Computed values

Formula  Symmetry  System  Theory  Density of electronic states g(E) within roughly 0.4 eV on either side of the Fermi level [states/eV per atom]
MgIrRuCoC  Pmm2  4 + 4 superlattice  HSE03  0.389
Ca1 Se2 Y1  P4/mmm, #123  -  r²SCAN+SOC  0.309
orthorhombic PtSi  Pnma, #62  -  LAK  0.226
Al4 Co2 Cu1 Ni1  Pmm2, #25  -  LDA  0.428